DD-r2SCAN + one-dimensional multiphonon theory with HSE06 coupling run on monoclinic HfO2 (space group P21/c), F on O's site next to a vacancy of O, on the O site with 4 Hf neighbours at a mean 2.20 Å and the O site with 3 Hf neighbours at a mean 2.08 Å, net spin 1 μB at charge 0 and 0 μB at charge -1 (remark: near or past the s-wave limit, so it only shows fast capture; such values missed their lab check badly, and real capture can be far faster) finished: direct multiphonon electron capture cross-section at 300 K, charge state 0 = 3.3e-14 cm²